CH$_2$CCH + O → CH$_2$CC + OH reaction with all species adsorbed on Mo(111) / RPBE//rev-vdW-DF2 / E$_a$ relative to separately adsorbed reactants 1.20 eV